At the PBEsol level, orthorhombic MnFePd3Ni3 in Pmmm, no. 47 (under an applied pressure of 3 GPa) shows a d_max from Pd to its first coordination shell of 2.681 Å and a (V − V0)/V0 of -1.448 %.

According to PBEsol, monoclinic Pt3PdGeSi3 in Pm, no. 6 (+3% (100) biaxial strain) has a d_max from Pd to its first coordination shell of 3.072 Å and an ε⊥ (normal to the (100) plane) of -2.610 %.

According to PBEsol, monoclinic PtPd2NiSi4 in Pm, no. 6 (under an applied pressure of 6 GPa) has a d_max from Pd to its first coordination shell of 2.814 Å and a (V − V0)/V0 of -3.060 %.

According to PBEsol, PtPdAu2 in P2/m (-0.75% uniaxial strain along [100]) has a d_max from Pd to its first coordination shell of 2.826 Å and an average strain perpendicular to the loading direction of 0.269 %.

According to rVV10, orthorhombic PdSeS in Pca21, no. 29 (+1.5% (001) biaxial strain) has a d_max from Pd to its first coordination shell of 2.515 Å and an ε⊥ (normal to the (001) plane) of -0.616 %.

At the PBEsol level, orthorhombic Co2Pd in Immm, no. 71 (+1.5% (001) biaxial strain) shows a d_max from Pd to its first coordination shell of 2.628 Å and an ε⊥ (normal to the (001) plane) of -1.400 %.

According to PBE, FePtPdNi in Pmmm (-2% uniaxial strain along [001]) has a d_max from Pd to its first coordination shell of 2.709 Å and an average strain perpendicular to the loading direction of 0.752 %.

According to PBE, monoclinic PdNi3Ge2Si2 in Pm, no. 6 (-1.5% (010) biaxial strain) has a d_max from Pd to its first coordination shell of 2.866 Å and an ε⊥ (normal to the (010) plane) of 1.860 %.

At the PBEsol level, orthorhombic TiPdSi2 in Pmc21, no. 26 (-0.5% (100) biaxial strain) shows a d_max from Pd to its first coordination shell of 2.737 Å and an ε⊥ (normal to the (100) plane) of 0.629 %.

At the PBEsol level, monoclinic Co10Pd5Ni in Pm, no. 6 (ε_[001] = +1%, uniaxial) shows a d_max from Pd to its first coordination shell of 2.697 Å and an average strain perpendicular to the loading direction of -0.267 %.

At the r2SCAN level, orthorhombic Pd4GeSi in Pmmn, no. 59 (under an applied pressure of 4 GPa) shows a d_max from Pd to its first coordination shell of 2.877 Å and a (V − V0)/V0 of -2.265 %.

At the LDA level, orthorhombic PdNiSi2 in Pmn21, no. 31 (-1% (010) biaxial strain) shows a d_max from Pd to its first coordination shell of 2.813 Å and an ε⊥ (normal to the (010) plane) of 0.967 %.